Calculated properties

We ran HSE06 + Boltzmann transport with a constant relaxation time on YMgIn (space group P6̄2m) (relaxed using the r2SCAN functional) (remark: the same calculation in r2SCAN missed its lab check on Hall coefficients for a constant mean free path; the mean Hall coefficient's sign depends on the scattering that is assumed; so anisotropic that a polycrystal's value can lie far from the mean) and found that its ordinary R_H (B ∥ a, B → 0, 295 K) is -12.6 ×10⁻¹⁰ m³/C, its initial slope dρ_H/dB of the ordinary Hall resistivity at 295 K for B ∥ c (negative if electron-like) is 122 ×10⁻¹⁰ m³/C and its ordinary Hall effect (OHE) coefficient averaged over orientations at 295 K (weak field, negative for electrons) is 32.4 ×10⁻¹⁰ m³/C. We ran r2SCAN+rVV10 on wurtzite Al0.75Sc0.25N with B on 2.08% of the cation sites (stress-free, one quasi-random Al35Sc12BN48 cell, uniform polarization reversal through the layered hexagonal structure) and found that its transition-state cell volume normalised by the number of cation sites is 21.18 Å^3, its transition-state c/a ratio is 1.294 and its computed E_g (at the transition state) is 2.2 eV. When a N–B defect pair (N_O–B_Si) in low quartz (silica) (charge -1, spin 1/2, about C1 symmetry, nucleus: O with 1 B at 1.47 Å and 1 Si at 1.58 Å, 2.43 Å from the atom with the most spin) is calculated with HSE06, the ¹⁷O hyperfine coupling (A_xx + A_yy + A_zz)/3 is -3.71 MHz, the ¹⁷O anisotropic hfi parameter (A∥ − a)/2 is -4.20 MHz, the nuclear quadrupole coupling constant of ¹⁷O is -5.99 MHz, the asymmetry of the EFG tensor is 0.20, the spin density integrated over the atom's Voronoi cell is 0.021 electrons and the s-orbital spin population in the atom's PAW sphere is 0.001 electrons. We ran optB88-vdW//r2SCAN+rVV10 on tetrakis(dimethylamido)hafnium adsorbed on a full inhibitor layer of butylphosphonic acid (bound by BuPO3H2 + OH* → PC4H10O3* + H2O; 3.4 per nm²) on amorphous TiO2 with 4.1 OH per nm² (1.46 nm² cell) (remark: not checked against measurements; one patch of a glass that a learned potential made) and found that its molecular adsorption energy (negative if bound) is -1.33 eV. When the gas-phase dissociative electron attachment e⁻ + MgCl(NEt2) → MgCl + NEt2⁻ is calculated with PBE0-D3(BJ)//ωB97X-D3(BJ) (remark: not checked against measurements), the 0 K thermochemical limit for the reaction is 2.24 eV. When a free-standing (101) film of 6 cation layers cut from polar orthorhombic (Pca21) ZrO2 (polar axis c, with 1 × (OH⁻ added on the positive face and H⁺ added on the negative face) per 37 Å² cell) is calculated with PBEsol on r2SCAN+rVV10 geometries (remark: not checked against measurements), the surface formation energy (mean of both faces, relative to the crystal and free H2O at 0 K) is 1.1 J/m2, the total energy referenced to the bulk monoclinic (P21/c) crystal and isolated H₂O molecules at T = 0 K is 494.3 meV per cation, the total energy of the corresponding bulk phase relative to the bulk m-phase (P21/c) is 52.3 meV per cation and the E_ads per charge pair put on the faces of the bare film by taking up H₂O (negative if favourable) is -2.565 eV. When SiH₄ adsorption on chlorinated monoclinic HfO₂(1̄11) bearing 2.3 μ1-Cl and 6.9 μ2-Cl per nm² (molecular adsorption, coverage 0.76 nm⁻²) is calculated with RPA+rSE@PBEsol//r2SCAN+rVV10 (remark: not checked against measurements), the energy of adsorption, negative when adsorption is favorable is -0.19 eV. We ran r2SCAN with semicore states on an O atom (bonded to 1 In, 1 Ga and 2 Zn at 1.82 to 2.24 Å) in amorphous InGaZnO₄ generated with a cooling rate of 3 K/ps (sample 3, generated by quenching, no defect introduced) (remark: such values missed their lab check; a learned potential made the glass) and found that its ¹⁷O NMR quadrupolar coupling parameter C_Q is 2.31 MHz. We ran rev-vdW-DF2 on the reaction Ir(cod)* → Ir(cyclo[CCH2CH2CHCHCH2CH2CH])* + H* on Si-terminated IrSi(011) (axes b < a < c) (cod: 1,5-cyclooctadiene) (remark: this method puts whole depositions too far uphill) and found that its ΔE_rxn (species adsorbed separately) is 0.27 eV. We ran r2SCAN on r2SCAN+rVV10 geometries on a Mo atom (bonded to 2 O and 2 Cl, and to 2 Al of the surface) of intact adsorbed MoO2Cl2 on clean Al(111) surface (adsorbed at a surface density of 0.91 × 10¹⁴ per cm²) (remark: partly dissociated, with a bond stretched by over 18%; at best metastable, as a reacted form is lower) and found that its ground-state q_Bader(Mo) is 0.60 e, its atoms-in-molecules (AIM) charge on Mo with the core vacancy present and its charge counted is 0.34 e and its core-hole-induced increase in the adsorbate's Bader electron count (overestimates CT) is 1.06. When the gas-phase dissociative ionization e⁻ + HfCl3(NCO) → HfCl2(NCO)⁺ + Cl + 2 e⁻ is calculated with r2SCAN-D4//ωB97X-D3(BJ) (remark: not checked against measurements), the 0 K thermochemical limit for the reaction is 12.84 eV. When SrAuCd (space group Pnma) (r2SCAN cell and atomic positions, with c > a > b) is calculated with r2SCAN + Boltzmann transport with a constant mean free path (remark: this method missed its lab check), the 295 K Hall concentration (unsigned, from the mean Hall coefficient) is 5.86 ×10²² cm⁻³ and the Hall mobility at 295 K divided by the mean free path in nm is 0.568 cm²/Vs. We ran r2SCAN + dilute-defect thermodynamics on Al on the Nb site in Al₃Nb (niobium trialuminide) (space group I4/mmm) (tetragonal D0_22-ordered, space group I4/mmm (No. 139)) (remark: not checked against measurements) and found that its Arrhenius formation energy at 300 °C at exact stoichiometry is 2.89 eV, its effective formation energy at 300 °C with 0.2 at.% excess Al is 0.41 eV and its effective formation energy at 300 °C with 0.2 at.% excess Nb is 4.76 eV. When the gas-phase reaction AlBr2Cl → AlBr2 + Cl is calculated with PBE0-D3(BJ) (remark: not checked against measurements), the molar reaction enthalpy at 298 K is 462.1 kJ/mol and the entropy change on reaction at a temperature of 298 K and a pressure of 1 bar is 133 J/(mol K). When a shorted KNbO₃-based FeCAP (P4mm phase, (001) orientation) with Al(001) electrodes (17 cation planes thick, ending in KO, fcc Al strained to fit the film, abrupt single-domain model, at the interface that the polarization points away from) is calculated with r2SCAN+rVV10 (remark: not checked against measurements; an electrode reconstructed), the interplanar distance from the film's interfacial cation layer to the nearest electrode plane is 2.61 angstrom, the first-layer buckling of the electrode is 1.15 angstrom, the QTAIM charge per unit area on the closer half of the electrode is 4.14 e/nm², the mean Bader charge on the outermost oxygen atoms of the film is -1.51 e and the maximum protrusion of film oxygen beyond the film's outermost cations is 0.30 angstrom. When the vapor-phase conversion of MoOF₄ and AlH₃ into MoH(O)F₃ and AlH₂F by exchange of ligands is calculated with transition-state theory with Eckart tunneling on r2SCAN-D4//ωB97X-D3(BJ) (remark: not checked against measurements; in ωB97M-V at 300 °C it's limited by collisions, so only an upper bound; overstated, as the saddle lies below the reactants; the pair may be trapped as a complex), the log₁₀ of the rate coefficient in cm³ molecule⁻¹ s⁻¹ at 100 °C in the high-pressure limit is -9.4, the log₁₀ of the rate coefficient in cm³ molecule⁻¹ s⁻¹ at 200 °C in the high-pressure limit is -9.3, the log₁₀ of the rate coefficient in cm³ molecule⁻¹ s⁻¹ at 300 °C in the high-pressure limit is -9.3 and the log₁₀ of the rate coefficient in cm³ molecule⁻¹ s⁻¹ at 400 °C in the high-pressure limit is -9.2. We ran r2SCAN on an isolated [100] nanowire with a diameter of 0.74 nm, made of PtSi (platinum silicide) (space group Pnma) (16-atom Pt₈Si₈ repeat unit, axial transport at 300 K) (remark: not checked against measurements; partly reconstructed from the ideal cut) and found that its ballistic Landauer conductance at μ − E_F = -0.2 eV is 2.47 G₀, its ballistic Landauer conductance at μ − E_F = -0.1 eV is 1.57 G₀, its ballistic Landauer conductance at μ − E_F = +0.1 eV is 2.06 G₀ and its ballistic Landauer conductance at μ − E_F = +0.2 eV is 2.65 G₀. When Nb (niobium) (space group Im3̄m) (sheared along [11̄1] on (110), cell otherwise free to relax) is calculated with r2SCAN, the energy increase ΔE relative to the unsheared crystal at 1.4% shear strain is 0.2 meV atom⁻¹. When atomic H on the Si-terminated NiSi2(111) surface (2.0 H atoms/nm², most stable site) is calculated with r2SCAN+rVV10 on rescaled rev-vdW-DF2 geometries (remark: the same calculation in rev-vdW-DF2 missed its lab check on pure metals), the adsorption energy of H relative to ½ H₂(g) (negative = exothermic) is -0.43 eV. When a Cl atom (bonded to Ti, and to 2 Ru of the surface; one of 2 alike) of intact adsorbed TiCl4 on clean Ru(0001) surface (adsorbed at a surface density of 0.99 × 10¹⁴ per cm²) is calculated with PBEsol ΔSCF on r2SCAN+rVV10 geometries (remark: not checked against measurements), the Cl 2p3/2 binding energy shift relative to Cl bonded to Ti in gas-phase TiCl₄ (work function of the adsorbate-free surface added) is -1.86 eV. We ran DD-RSH-CAM on La on the Cu site in cuprite cuprous oxide (remark: this charge state isn't settled) and found that its closest lanthanum–oxygen distance, charge state +2 is 2.26 angstrom, its La off-site displacement, q = +2 is 0.99 angstrom, its closest lanthanum–oxygen distance, charge state +1 is 2.26 angstrom and its La off-site displacement, q = +1 is 0.87 angstrom. When the P self-interstitial in zincblende indium phosphide (charge 0, spin 1/2, about Cs symmetry, nucleus: P with 4 In at 2.52 to 2.56 Å, 4.16 Å from the atom with the most spin, mean of 2 alike) is calculated with DD-PBE0 on HSE06 geometries (remark: the isotropic part lacks core polarization), the isotropic ³¹P hyperfine coupling constant is 27.2 MHz and the axial hyperfine parameter b of phosphorus-31 (with A∥ = a + 2b) is 3.87 MHz. We ran r2SCAN+rVV10 on r2SCAN geometries on ruthenium interstitial in amorphous LaAlO₃ (charge state q = +2, arithmetic mean over cells) (remark: not checked against measurements; a learned potential made the glass; a lower path may be missing) and found that its migration energy barrier to a distance of 10 Å, referenced to the lowest site is 3.39 eV. We ran r2SCAN with HSE06 band edges on Gd on the Hf site in HfZrO₄ (HZO) (space group P1̄) (ordered alloy, elemental reference states for all atomic chemical potentials) (remark: the guest's 4f shell is frozen; not checked against measurements) and found that its E_form (E_F at midgap) is 1.44 eV and its stable charge state q at midgap E_F is -1 e.